DFT results

crystal  space group  system  theory  remark  result  measured
Nb2O2(Se2O5)(SeO3)2  Pc, monoclinic  substitutional tungsten impurity at the niobium site (W_{Nb}), site 2a at 0 0.0 0  r²SCAN with HSE06 band edges  -  (1+/1-) CTL above the VBM 2.76 eV; (1+/1-) CTL below the CBM 0.96 eV  -
BeZnSn2As4  I-4, tetragonal  substitutional oxygen impurity at the arsenic site (O_{As})  HSE06  further charges may be stable  (1+/1-) CTL above the VBM 0.39 eV; (1+/1-) CTL below the CBM 0.76 eV  -
Al2Sn(BO3)2F2  I4_1/amd, tetragonal  substitutional sulfur impurity at the fluorine site (S_{F})  r²SCAN with HSE06 band edges  -  (2+/1+) CTL above the VBM 0.18 eV  -
BaMg(CO3)2  R-3c  V on Mg's site  r²SCAN with HSE06 band edges  -  (3+/2+) CTL above the VBM 0.24 eV; (3+/2+) CTL below the CBM 6.04 eV; (2+/1+) CTL above the VBM 1.49 eV; (2+/1+) CTL below the CBM 4.79 eV; (1+/0) CTL above the VBM 3.33 eV; donor ionization energy (1+/0) 2.95 eV  -
Li2GeO3  Cmc2_1, orthorhombic  germanium self-interstitial (Ge_{i})  HSE06  further charges may be stable  (4+/2+) CTL above the VBM 1.69 eV; (4+/2+) CTL below the CBM 3.98 eV; (2+/0) CTL below the CBM 1.64 eV  -
cubic GaAs  -  substitutional titanium impurity at the gallium site (Ti_{Ga})  HSE06  -  (1+/0) CTL above the VBM 0.31 eV; donor ionization energy (1+/0) 1.04 eV; acceptor ionization energy (0/1-) 1.17 eV; (0/1-) CTL below the CBM 0.18 eV  GaAs (F-43m): defect level above the valence band = 0.6 eV (for Ti, donor, Ti3+/Ti4+, Ga site, capacitance spectroscopy), defect level below the conduction band = 1 eV (for Ti, donor, substitutional, DLTS and capacitance transient), defect level above the valence band = 1.29 eV (for Ti, acceptor (-/0), substitutional on cation site)
rutile SnO2  P42/mnm  Cl on O's site  HSE06  further charges may be stable  (1+/0) CTL above the VBM 2.81 eV  SnO2 (rutile, P42/mnm): defect level below the conduction band = 0.12 eV (for Cl, donor)
Sr3GeO5  P4/ncc, tetragonal  substitutional antimony impurity at the germanium site (Sb_{Ge})  r²SCAN with HSE06 band edges  -  (1+/1-) CTL above the VBM 2.53 eV; (1+/1-) CTL below the CBM 2.09 eV  -
rhombohedral LaAlO3  R-3c  Mg on Al's site next to Mg on Al's site  HSE06  the host may rearrange around Mg_Al–Mg_Al(0); a level of Mg_Al–Mg_Al may be missing  (0/2-) CTL above the VBM 0.66 eV; (0/2-) CTL below the CBM 4.80 eV  -
ZnInGaO4  R3m, rhombohedral  substitutional aluminum impurity at the zinc site (Al_{Zn})  r²SCAN with HSE06 band edges  further charges may be stable  (1+/0) CTL above the VBM 2.98 eV  -
Rb2SbB3O8  P2_1/c, monoclinic  substitutional beryllium impurity at the boron site (Be_{B}), site 4e at 0.1 0.17 0.71  HSE06  further charges may be stable  (1+/0) CTL above the VBM 0.55 eV; donor ionization energy (1+/0) 5.12 eV  -
Tl3BS3  P2_1/m, monoclinic  boron self-interstitial (B_{i})  DD-RSH-CAM  further charges may be stable  (3+/1+) CTL above the VBM 1.06 eV; (3+/1+) CTL below the CBM 0.89 eV; (1+/0) CTL above the VBM 1.35 eV; donor ionization energy (1+/0) 0.60 eV; acceptor ionization energy (0/1-) 1.50 eV; (0/1-) CTL below the CBM 0.45 eV  -